Computed values

According to B2GP-PLYP-D3(BJ)//ωB97X-D3(BJ), gaseous Rh(Me-amd)(C2H4)2 (name: (N,N'-dimethylacetamidinato)bis(ethylene)rhodium) (remark: not checked against measurements; spin-contaminated) has an anion vertical detachment energy of 2.46 eV.
According to r²SCAN-D4//ωB97X-D3(BJ), gaseous RuCl2(OH) (name: dichloro(hydroxo)ruthenium) (remark: not checked against measurements) has an anion vertical detachment energy of 3.24 eV.